Simulation summary

We ran r2SCAN+rVV10 on LiTcO4 (P21/c, #14) and found that its volume is 13.4 Å³/atom.
We ran r2SCAN on the Fe8Co(101) surface (I4/mmm, #139) and found that its surface energy is 2.62 J/m2.
When Ba2AgO3 (Immm, #71) is calculated with derived from the RPA on the volume (on r2SCAN's orbitals), the density by the RPA is 6.58 g/cm³.
When Ba2ZnF6 (I4/mmm, #139) is calculated with the RPA on the bulk modulus (on r2SCAN's orbitals), the bulk modulus by the RPA is 64.9 GPa.